Simulation summary

| Formula | Symmetry | System | Theory | Remark | Result |
|---|---|---|---|---|---|
| InAlP2 | P-4m2, No. 115 | H substitutional on P (HP) | DFT-HSE06 | a charge may not be stable | (1-/2-) defect level above the top of the valence band 1.99 eV; (1-/2-) defect level below the bottom of the conduction band 0.27 eV |
| acid dissociation [Cd(HSO4)(H2O)5]⁺ ⇌ [Cd(SO4)(H2O)5] + H⁺ in water | - | ligand, in any protonation state: sulfate | ωB97M-V/C-PCM//B3LYP-D4 with no outer waters and a literature proton hydration energy | the same calculation in ωB97M-V/SMD missed its lab check | acid dissociation exponent at 25 °C -3.8 |
| tetragonal (P42/nmc) HfO2 with C on 3.12% of the anion sites and compensating vacancies on 3.12% of the O sites | - | stress-free, Hf32C2O60 cell | DFT-r2SCAN | the same calculation in r2SCAN+rVV10 missed its lab check; the tetragonal cell is distorted, and is tetragonal only on average | mean static k value at fixed strain 38.6; minimum principal value of the static relative permittivity tensor at fixed strain 21.8; ε2^S (static, ε1^S ≤ ε2^S ≤ ε3^S, principal values) 42.2; greatest principal value of the static relative permittivity tensor at zero strain change 51.8 |
| Mo(110)/a-SiO2/Mo(110) (+1.8 O/nm²) | - | Mo atom (bonded to 1 C at 2.20 Å, 1 Si at 2.58 Å and 8 Mo at 2.58 to 3.19 Å; bonded to the added C; in the electrode's outer plane) at C on O's site (1.4 Å outside the electrode's outer plane) in a stack | PBEsol ΔSCF on r2SCAN geometries | atoms' shifts narrowly missed their lab check; one small model of the interface; the stack has a lower, rebuilt form | Mo 3d5/2 CEBE (zero at EF, scale calibrated to one measured line) 227.83 eV; Mo 3d CLS vs. the average BE in the defect-free electrode interior -0.30 eV; Mo 3d core-level shift in the initial-state approximation, relative to the average for atoms inside the electrode in the absence of the defect -0.28 eV; total minus initial-state Mo 3d core-level shift, both measured from the mean line inside the electrode in the defect-free model -0.02 eV |